First-principles data

triclinic Al2AgCuSe2Te2 [P1]
functional: HSE06
theoretical E_gap: 2.1 eV